DFT results

Within DFT (r2SCAN), interstitial P in NiAl (Pm-3m) (remark: not checked against measurements; may not be converged with the cell's size; may depend on the cell's size) is found to have a formation energy relative to the most stable P site in the extreme Ni-rich limit, where a native defect has zero formation energy of 4.33 eV, a formation energy relative to the most stable P site in the extreme Al-rich limit, where a native defect has zero formation energy of 3.30 eV and a formation energy relative to the most stable P site, at the midpoint of the chemical potential range of 3.81 eV.
Within RPBE, phosphorus on the silicon site (P_Si) in dinickel silicide (Pnma) (remark: not checked against measurements) is found to have a formation energy relative to the most stable P site in the extreme Ni-rich limit, where a native defect has zero formation energy of 0.00 eV, a formation energy relative to the most stable P site in the extreme Si-rich limit, where a native defect has zero formation energy of 0.00 eV and a formation energy relative to the most stable P site, at the midpoint of the chemical potential range of 0.00 eV.
Interstitial P in RhSi (Pnma) was studied in RPBE (remark: not checked against measurements; a host atom left its site as it relaxed; may not be converged with the cell's size; may depend on the cell's size), where its formation energy relative to the most stable P site in the extreme Rh-rich limit, where a native defect has zero formation energy equals 4.38 eV, its formation energy relative to the most stable P site in the extreme Si-rich limit, where a native defect has zero formation energy equals 1.54 eV and its formation energy relative to the most stable P site, at the midpoint of the chemical potential range equals 2.96 eV.
Off-center P on Zr's site in zirconium disilicide (Cmcm) was studied in DFT (r2SCAN) (remark: not checked against measurements), where its formation energy relative to the most stable P site in the extreme Zr-rich limit, where a native defect has zero formation energy equals 4.72 eV, its formation energy relative to the most stable P site in the extreme Si-rich limit, where a native defect has zero formation energy equals 0.03 eV and its formation energy relative to the most stable P site, at the midpoint of the chemical potential range equals 2.38 eV.
A phosphorus interstitial (P_i) in vanadium disilicide (P6222) was studied in RPBE (remark: not checked against measurements), where its formation energy relative to the most stable P site in the extreme V-rich limit, where a native defect has zero formation energy equals 4.68 eV, its formation energy relative to the most stable P site in the extreme Si-rich limit, where a native defect has zero formation energy equals 3.06 eV and its formation energy relative to the most stable P site, at the midpoint of the chemical potential range equals 3.87 eV.
Within DFT (r2SCAN), interstitial P in NiSi (Pnma) (remark: not checked against measurements; a host atom left its site as it relaxed) is found to have a formation energy relative to the most stable P site in the extreme Ni-rich limit, where a native defect has zero formation energy of 5.01 eV, a formation energy relative to the most stable P site in the extreme Si-rich limit, where a native defect has zero formation energy of 2.91 eV and a formation energy relative to the most stable P site, at the midpoint of the chemical potential range of 3.96 eV.
Interstitial P in TiSi (Pnma) was studied in RPBE (remark: not checked against measurements), where its formation energy relative to the most stable P site in the extreme Ti-rich limit, where a native defect has zero formation energy equals 5.15 eV, its formation energy relative to the most stable P site in the extreme Si-rich limit, where a native defect has zero formation energy equals 1.97 eV and its formation energy relative to the most stable P site, at the midpoint of the chemical potential range equals 3.55 eV.
Within DFT-PBEsol, a substitutional phosphorus dopant (P_Cu) in copper (Fm-3m) (remark: not checked against measurements) is found to have a formation energy relative to the most stable P site of 0.00 eV.
Within DFT-PBEsol, interstitial P in TiSi2 (Fddd) (with a the shortest axis and c the longest) (remark: not checked against measurements; a host atom left its site as it relaxed) is found to have a formation energy relative to the most stable P site in the extreme Ti-rich limit, where a native defect has zero formation energy of 3.51 eV, a formation energy relative to the most stable P site in the extreme Si-rich limit, where a native defect has zero formation energy of 1.75 eV and a formation energy relative to the most stable P site, at the midpoint of the chemical potential range of 2.63 eV.
Within DFT-PBEsol, a phosphorus interstitial (P_i) in wolfram (Im-3m) (remark: not checked against measurements; may not be converged with the cell's size) is found to have a formation energy relative to the most stable P site of 4.52 eV.
Within DFT-PBEsol, P on Si's site in CoSi2 (Fm-3m) (remark: not checked against measurements) is found to have a formation energy relative to the most stable P site in the extreme Co-rich limit, where a native defect has zero formation energy of 0.00 eV, a formation energy relative to the most stable P site in the extreme Si-rich limit, where a native defect has zero formation energy of 0.40 eV and a formation energy relative to the most stable P site, at the midpoint of the chemical potential range of 0.00 eV.
Within RPBE, a phosphorus interstitial (P_i) in tungsten silicide (I4/mmm) (remark: not checked against measurements; a host atom left its site as it relaxed; may not be converged with the cell's size) is found to have a formation energy relative to the most stable P site in the extreme W-rich limit, where a native defect has zero formation energy of 7.13 eV, a formation energy relative to the most stable P site in the extreme Si-rich limit, where a native defect has zero formation energy of 4.71 eV and a formation energy relative to the most stable P site, at the midpoint of the chemical potential range of 5.92 eV.
A phosphorus interstitial (P_i) in metallic silver (Fm-3m) was studied in RPBE (remark: not checked against measurements), where its formation energy relative to the most stable P site equals 0.90 eV.
Within DFT (r2SCAN), P on Mo's site in Mo3Si (Pm-3n) (remark: not checked against measurements) is found to have a formation energy relative to the most stable P site in the extreme Mo-rich limit, where a native defect has zero formation energy of 3.31 eV, a formation energy relative to the most stable P site in the extreme Si-rich limit, where a native defect has zero formation energy of 0.00 eV and a formation energy relative to the most stable P site, at the midpoint of the chemical potential range of 1.36 eV.
Within RPBE, a phosphorus interstitial (P_i) in elemental rhodium (Fm-3m) (remark: not checked against measurements) is found to have a formation energy relative to the most stable P site of 0.72 eV.
Phosphorus on the silicon site (P_Si) in niobium disilicide (P6222) was studied in RPBE (remark: not checked against measurements), where its formation energy relative to the most stable P site in the extreme Nb-rich limit, where a native defect has zero formation energy equals 0.00 eV, its formation energy relative to the most stable P site in the extreme Si-rich limit, where a native defect has zero formation energy equals 0.02 eV and its formation energy relative to the most stable P site, at the midpoint of the chemical potential range equals 0.00 eV.